Calculated properties

## chalcopyrite ZnSnP<sub>2</sub>
DFT (r2SCAN) results
powder SHG coefficient: 70.7 pm/V
max. d<sub>SHG</sub> (all polarizations parallel): 96.6 pm/V
Miller δ: 0.081 pm/V

## hexagonal K<sub>2</sub>SiF<sub>6</sub> (No. 186)
DFT (r2SCAN) results
powder SHG coefficient: 0.05 pm/V
max. d<sub>SHG</sub> (all polarizations parallel): 0.05 pm/V
Miller δ: 0.064 pm/V

## MoTeSe (No. 160)
DFT (r2SCAN) results
powder SHG coefficient: 15.4 pm/V
max. d<sub>SHG</sub> (all polarizations parallel): 31.2 pm/V
Miller δ: 0.006 pm/V

## Se<sub>3</sub>S<sub>2</sub> (No. 9)
DFT (r2SCAN) results
powder SHG coefficient: 16.8 pm/V
max. d<sub>SHG</sub> (all polarizations parallel): 36.0 pm/V
Miller δ: 0.208 pm/V

## Ba<sub>3</sub>(BO<sub>3</sub>)(PO<sub>4</sub>) (No. 186)
DFT (r2SCAN) results
powder SHG coefficient: 0.63 pm/V
max. d<sub>SHG</sub> (all polarizations parallel): 0.75 pm/V
Miller δ: 0.079 pm/V

## BaSi2O2N2 (Cmc21)
DFT (r2SCAN) results
powder SHG coefficient: 1.06 pm/V
max. d<sub>SHG</sub> (all polarizations parallel): 1.65 pm/V
Miller δ: 0.061 pm/V

## CuZn<sub>3</sub>InS<sub>5</sub> (No. 1)
DFT (r2SCAN) results
powder SHG coefficient: 5.34 pm/V
max. d<sub>SHG</sub> (all polarizations parallel): 8.58 pm/V
Miller δ: 0.037 pm/V

## 51R-SiC
DFT (r2SCAN) results
powder SHG coefficient: 5.84 pm/V
max. d<sub>SHG</sub> (all polarizations parallel): 9.17 pm/V
Miller δ: 0.033 pm/V

## In<sub>2</sub>Se<sub>2</sub>S (No. 109)
DFT (r2SCAN) results
powder SHG coefficient: 5.37 pm/V
max. d<sub>SHG</sub> (all polarizations parallel): 10.6 pm/V
Miller δ: 0.089 pm/V

## GeO2 (Cc)
DFT (r2SCAN) results
powder SHG coefficient: 1.31 pm/V
max. d<sub>SHG</sub> (all polarizations parallel): 1.96 pm/V
Miller δ: 0.313 pm/V

## Cd<sub>4</sub>Se<sub>3</sub>S (No. 31)
DFT (r2SCAN) results
powder SHG coefficient: 13.1 pm/V
max. d<sub>SHG</sub> (all polarizations parallel): 25.0 pm/V
Miller δ: 0.098 pm/V

## Na<sub>3</sub>VOS<sub>3</sub> (No. 36)
DFT (r2SCAN) results
powder SHG coefficient: 5.16 pm/V
max. d<sub>SHG</sub> (all polarizations parallel): 7.09 pm/V
Miller δ: 0.228 pm/V